Simulation summary

We ran r²SCAN on kagome iron germanide and found that its heat of formation is 0.01 eV atom⁻¹.

We ran r2SCAN+rVV10 on Ga2SnO3 (space group #10) and found that its heat of formation is -1.57 eV atom⁻¹.

When Ru2SO6 (space group #1) is calculated with r2SCAN+rVV10, the heat of formation is -1.16 eV atom⁻¹.

We ran r²SCAN on LaMnNi2 (space group #59) and found that its heat of formation is -0.27 eV atom⁻¹.

When Na3LaOs2Si2O12 (space group #5) is calculated with HSE06, the heat of formation is -2.02 eV atom⁻¹.

We ran r²SCAN on Li2InAlGe2 (space group #115) and found that its heat of formation is -0.34 eV atom⁻¹.

When La3Si3Sb (space group #63) is calculated with r²SCAN, the heat of formation is -0.83 eV atom⁻¹.

We ran r²SCAN on Rh(BF4)F2 (space group #11) and found that its heat of formation is -2.35 eV atom⁻¹.